Q: What does AMSET without the carriers' screening of phonons (r2SCAN's bands fitted to HSE06's, with spin-orbit coupling) give for Cu2BeSiTe4 in I-42m?
A: The share of polar phonons in the pure crystal's scattering of holes at 300 K is 86 %, the ratio of the best axis's peak power factor with holes at 300 K by AMSET to the worst axis's at that doping is 1.1, the peak power factor with holes at 300 K by AMSET along the best axis is 17.2 μW/(cm K²), the conductivity with 10¹⁹ holes per cm³ at 300 K by AMSET is 317 S/cm and the mobility with 10¹⁹ holes per cm³ at 300 K by AMSET is 198 cm²/(V s).

Task: estimate the AMSET without the carriers' screening of phonons (r2SCAN's bands fitted to HSE06's, with spin-orbit coupling) result for ZnGaON in Pmc21.
Answer: share of polar phonons in the pure crystal's scattering of holes at 300 K 67 %, ratio of the best axis's peak power factor with holes at 300 K by AMSET to the worst axis's at that doping 102.0, peak power factor with holes at 300 K by AMSET along the best axis 19.2 μW/(cm K²), conductivity with 10¹⁹ holes per cm³ at 300 K by AMSET 30 S/cm and mobility with 10¹⁹ holes per cm³ at 300 K by AMSET 19 cm²/(V s)

Task: estimate the AMSET without the carriers' screening of phonons (r2SCAN's bands fitted to HSE06's, with spin-orbit coupling) result for wurtzite-stannite Cu2CdGeS4.
Answer: share of polar phonons in the pure crystal's scattering of holes at 300 K 94 %, ratio of the best axis's peak power factor with holes at 300 K by AMSET to the worst axis's at that doping 1.8, peak power factor with holes at 300 K by AMSET along the best axis 11.7 μW/(cm K²), conductivity with 10¹⁹ holes per cm³ at 300 K by AMSET 33 S/cm and mobility with 10¹⁹ holes per cm³ at 300 K by AMSET 21 cm²/(V s)

Q: What does AMSET without the carriers' screening of phonons (r2SCAN's bands fitted to HSE06's, with spin-orbit coupling) give for chalcopyrite CdGeP2?
A: The share of polar phonons in the pure crystal's scattering of holes at 300 K is 95 %, the ratio of the best axis's peak power factor with holes at 300 K by AMSET to the worst axis's at that doping is 1.2, the peak power factor with holes at 300 K by AMSET along the best axis is 14.0 μW/(cm K²), the conductivity with 10¹⁹ holes per cm³ at 300 K by AMSET is 220 S/cm and the mobility with 10¹⁹ holes per cm³ at 300 K by AMSET is 137 cm²/(V s).

Q: What does AMSET without the carriers' screening of phonons (r2SCAN's bands fitted to HSE06's, with spin-orbit coupling) give for SrCu2O2 in I41/amd?
A: The share of polar phonons in the pure crystal's scattering of holes at 300 K is 99 %, the ratio of the best axis's peak power factor with holes at 300 K by AMSET to the worst axis's at that doping is 2.7, the peak power factor with holes at 300 K by AMSET along the best axis is 2.3 μW/(cm K²), the conductivity with 10¹⁹ holes per cm³ at 300 K by AMSET is 4 S/cm and the mobility with 10¹⁹ holes per cm³ at 300 K by AMSET is 2 cm²/(V s).

Q: What does AMSET without the carriers' screening of phonons (r2SCAN's bands fitted to HSE06's, with spin-orbit coupling) give for CuHg2AlTe4 in Pmn21?
A: The share of polar phonons in the pure crystal's scattering of holes at 300 K is 98 %, the ratio of the best axis's peak power factor with holes at 300 K by AMSET to the worst axis's at that doping is 1.3, the peak power factor with holes at 300 K by AMSET along the best axis is 8.3 μW/(cm K²), the conductivity with 10¹⁹ holes per cm³ at 300 K by AMSET is 71 S/cm and the mobility with 10¹⁹ holes per cm³ at 300 K by AMSET is 44 cm²/(V s).

Task: estimate the AMSET without the carriers' screening of phonons (r2SCAN's bands fitted to HSE06's, with spin-orbit coupling) result for ZnAlON in Pmc21.
Answer: share of polar phonons in the pure crystal's scattering of holes at 300 K 70 %, ratio of the best axis's peak power factor with holes at 300 K by AMSET to the worst axis's at that doping 135.5, peak power factor with holes at 300 K by AMSET along the best axis 16.6 μW/(cm K²), conductivity with 10¹⁹ holes per cm³ at 300 K by AMSET 26 S/cm and mobility with 10¹⁹ holes per cm³ at 300 K by AMSET 16 cm²/(V s)

Task: estimate the AMSET without the carriers' screening of phonons (r2SCAN's bands fitted to HSE06's, with spin-orbit coupling) result for MgGeP2 in I-42d.
Answer: share of polar phonons in the pure crystal's scattering of holes at 300 K 91 %, ratio of the best axis's peak power factor with holes at 300 K by AMSET to the worst axis's at that doping 1.2, peak power factor with holes at 300 K by AMSET along the best axis 10.6 μW/(cm K²), conductivity with 10¹⁹ holes per cm³ at 300 K by AMSET 142 S/cm and mobility with 10¹⁹ holes per cm³ at 300 K by AMSET 89 cm²/(V s)

Q: What does AMSET without the carriers' screening of phonons (r2SCAN's bands fitted to HSE06's, with spin-orbit coupling) give for CdGaSbS in R3m?
A: The share of polar phonons in the pure crystal's scattering of holes at 300 K is 93 %, the ratio of the best axis's peak power factor with holes at 300 K by AMSET to the worst axis's at that doping is 19.7, the peak power factor with holes at 300 K by AMSET along the best axis is 10.4 μW/(cm K²), the conductivity with 10¹⁹ holes per cm³ at 300 K by AMSET is 304 S/cm and the mobility with 10¹⁹ holes per cm³ at 300 K by AMSET is 189 cm²/(V s).

Q: What does AMSET without the carriers' screening of phonons (r2SCAN's bands fitted to HSE06's, with spin-orbit coupling) give for CdIn2GeN4 in I-42m?
A: The share of polar phonons in the pure crystal's scattering of holes at 300 K is 82 %, the ratio of the best axis's peak power factor with holes at 300 K by AMSET to the worst axis's at that doping is 1.4, the peak power factor with holes at 300 K by AMSET along the best axis is 20.1 μW/(cm K²), the conductivity with 10¹⁹ holes per cm³ at 300 K by AMSET is 54 S/cm and the mobility with 10¹⁹ holes per cm³ at 300 K by AMSET is 34 cm²/(V s).

Task: estimate the AMSET (r2SCAN's bands fitted to HSE06's, with spin-orbit coupling) result for MgZn2Se3 in Cc.
Answer: share of polar phonons in the pure crystal's scattering of holes at 300 K 94 %, ratio of the best axis's peak power factor with holes at 300 K by AMSET to the worst axis's at that doping 1.1, peak power factor with holes at 300 K by AMSET along the best axis 16.0 μW/(cm K²), conductivity with 10¹⁹ holes per cm³ at 300 K by AMSET 49 S/cm and mobility with 10¹⁹ holes per cm³ at 300 K by AMSET 30 cm²/(V s)

Q: What does AMSET without the carriers' screening of phonons (r2SCAN's bands fitted to HSE06's, with spin-orbit coupling) give for Pb2Ti4O9F2 in C2/m?
A: The share of polar phonons in the pure crystal's scattering of holes at 300 K is 98 %, the ratio of the best axis's peak power factor with holes at 300 K by AMSET to the worst axis's at that doping is 81.1, the peak power factor with holes at 300 K by AMSET along the best axis is 6.5 μW/(cm K²), the conductivity with 10¹⁹ holes per cm³ at 300 K by AMSET is 11 S/cm and the mobility with 10¹⁹ holes per cm³ at 300 K by AMSET is 7 cm²/(V s).

Q: What does AMSET without the carriers' screening of phonons (r2SCAN's bands fitted to HSE06's, with spin-orbit coupling) give for Mg5SeS4 in I4/mmm?
A: The share of polar phonons in the pure crystal's scattering of holes at 300 K is 91 %, the ratio of the best axis's peak power factor with holes at 300 K by AMSET to the worst axis's at that doping is 3.2, the peak power factor with holes at 300 K by AMSET along the best axis is 4.8 μW/(cm K²), the conductivity with 10¹⁹ holes per cm³ at 300 K by AMSET is 15 S/cm and the mobility with 10¹⁹ holes per cm³ at 300 K by AMSET is 9 cm²/(V s).

Q: What does AMSET without the carriers' screening of phonons (r2SCAN's bands fitted to HSE06's, with spin-orbit coupling) give for KInTe2 in I4/mcm?
A: The share of polar phonons in the pure crystal's scattering of holes at 300 K is 98 %, the ratio of the best axis's peak power factor with holes at 300 K by AMSET to the worst axis's at that doping is 1.6, the peak power factor with holes at 300 K by AMSET along the best axis is 10.5 μW/(cm K²), the conductivity with 10¹⁹ holes per cm³ at 300 K by AMSET is 20 S/cm and the mobility with 10¹⁹ holes per cm³ at 300 K by AMSET is 12 cm²/(V s).

Task: estimate the AMSET without the carriers' screening of phonons (r2SCAN's bands fitted to HSE06's, with spin-orbit coupling) result for Cu2MgSiTeSe3 in Cm.
Answer: share of polar phonons in the pure crystal's scattering of holes at 300 K 96 %, ratio of the best axis's peak power factor with holes at 300 K by AMSET to the worst axis's at that doping 2.5, peak power factor with holes at 300 K by AMSET along the best axis 13.2 μW/(cm K²), conductivity with 10¹⁹ holes per cm³ at 300 K by AMSET 70 S/cm and mobility with 10¹⁹ holes per cm³ at 300 K by AMSET 44 cm²/(V s)

Q: What does AMSET without the carriers' screening of phonons (r2SCAN's bands fitted to HSE06's, with spin-orbit coupling) give for CsTeSe3 in P21/c?
A: The share of polar phonons in the pure crystal's scattering of holes at 300 K is 99 %, the ratio of the best axis's peak power factor with holes at 300 K by AMSET to the worst axis's at that doping is 8.0, the peak power factor with holes at 300 K by AMSET along the best axis is 6.2 μW/(cm K²), the conductivity with 10¹⁹ holes per cm³ at 300 K by AMSET is 52 S/cm and the mobility with 10¹⁹ holes per cm³ at 300 K by AMSET is 32 cm²/(V s).